Simulation summary

## Ca<sub>2</sub>IrAlO<sub>6</sub> (#12), in the unit cell of Ca<sub>2</sub>IrGaO<sub>6</sub>
DFT-LDA results
remark: doubtful: the cells may be in different spin or electronic states, so their differences needn't come from the stated change
density of states within about 0.2 eV of the Fermi level: 0.661 states/eV per atom